diamond cubic elemental silicon, substitutional Mg, charge 0, spin 1, about C3v symmetry, nucleus: Si with 4 Si at 2.34 to 2.36 Å, 3.69 Å from the atom with the most spin, mean of 3 alike / HSE06 / local spin population from Voronoi analysis: 0.026 electrons / net s-electron spin within the atom's projector augmented-wave sphere: 0.002 electrons / atomic p spin population ρ$_{p}$ (PAW sphere): 0.011 electrons / d-projected spin magnetization within the atom's PAW sphere: 0.001 electrons
zinc-blende gallium monophosphide, Ga-site vacancy paired with a P-site vacancy, charge -1, spin 1/2, about Cs symmetry, nucleus: Ga with 4 P at 2.36 to 2.38 Å, 3.75 Å from the atom with the most spin, mean of 2 alike / r2SCAN on HSE06 geometries (remark: this charge is never the stable one) / local spin population from Voronoi analysis: 0.011 electrons
rutile titanium(IV) oxide [P4$_{2}$/mnm, No. 136], Ti-site Cu, charge 0, spin 3/2, about C1 symmetry, nucleus: Cu with 6 O at 1.96 to 1.99 Å, part of the defect and with the most spin / PBEsol on HSE06 geometries (remark: a lower, rearranged state exists) / local spin population from Voronoi analysis: 0.907 electrons
tetragonal hafnium(IV) silicate [I4$_{1}$/amd, No. 141], Si-site vacancy, charge 0, spin 1, about C1 symmetry, nucleus: Hf with 8 O at 1.97 to 2.36 Å, 4.19 Å from the atom with the most spin / DD-PBE0 on HSE06 geometries (remark: a lower, rearranged state exists; the state is in doubt) / local spin population from Voronoi analysis: 0.003 electrons
4H-carborundum, Si-site Fe, 4H polytype, charge 0, spin 2, on the hexagonal site of Si, about Cs symmetry, nucleus: Si with 4 C at 1.86 to 1.89 Å, 3.09 Å from the atom with the most spin, the lower in isotropic coupling's size of 2 such / PBEsol on HSE06 geometries / local spin population from Voronoi analysis: 0.028 electrons
orthorhombic disilicon dinitride oxide [Cmc2$_{1}$, No. 36], Si-site Ti, charge -1, spin 1/2, about C1 symmetry, nucleus: Si with 1 O at 1.63 Å and 3 N at 1.67 to 1.74 Å, 3.01 Å from the atom with the most spin / DD-PBE0 on HSE06 geometries / local spin population from Voronoi analysis: 0.009 electrons
baddeleyite-type hafnium dioxide, Hf-site In paired with an O-site vacancy, charge +2, spin 1/2, on the O site with 3 Hf at a mean 2.08 Å, about C1 symmetry, nucleus: Hf with 7 O at 2.04 to 2.27 Å, 2.27 Å from the atom with the most spin / DD-PBE0 on HSE06 geometries / local spin population from Voronoi analysis: -0.013 electrons
alpha-quartz silicon(IV) oxide [P3$_{2}$21, No. 154], Si-site Au, charge -2, spin 1/2, about C1 symmetry, nucleus: Au with 4 O at 1.97 to 2.38 Å, part of the defect and with the most spin / PBEsol on HSE06 geometries / local spin population from Voronoi analysis: 0.526 electrons
zinc-blende indium monophosphide [F-43m, No. 216], In self-interstitial, charge +2, spin 1/2, about Td symmetry, nucleus: In with 4 P at 2.62 Å and 6 In at 3.14 Å, part of the defect and with the most spin / HSE06 / local spin population from Voronoi analysis: 0.237 electrons / net s-electron spin within the atom's projector augmented-wave sphere: 0.237 electrons / atomic p spin population ρ$_{p}$ (PAW sphere): -0.003 electrons / d-projected spin magnetization within the atom's PAW sphere: -0.003 electrons
beta-trisilicon tetranitride, antisite Si on the N sublattice paired with a H interstitial defect, charge -1, spin 1/2, on the N site with 3 Si at a mean 1.74 Å, about C1 symmetry, nucleus: Si with 1 H at 1.57 Å and 3 Si at 2.14 to 2.22 Å, part of the defect and with the most spin / PBEsol on HSE06 geometries (remark: this charge is never the stable one) / local spin population from Voronoi analysis: 0.226 electrons
monoclinic hafnium zirconate [Pc, No. 7], Hf-site La, polar orthorhombic phase, Hf and Zr in alternate (001) planes, charge 0, spin 1/2, about C1 symmetry, nucleus: La with 8 O at 2.22 to 3.03 Å, part of the defect, 4.7 Å from the atom with the most spin / r2SCAN on HSE06 geometries (remark: a lower, rearranged state exists; the defect's images may have set the spin's place) / local spin population from Voronoi analysis: 0.011 electrons
hexagonal lanthanum(III) oxide, O-site vacancy paired with a H interstitial defect, charge -2, spin 3/2, on the O site with 4 La at a mean 2.39 Å, about C3v symmetry, nucleus: La with 6 O at 2.41 to 2.78 Å, with the most spin / DD-PBE0 on HSE06 geometries (remark: the ground state is unsure) / local spin population from Voronoi analysis: 0.436 electrons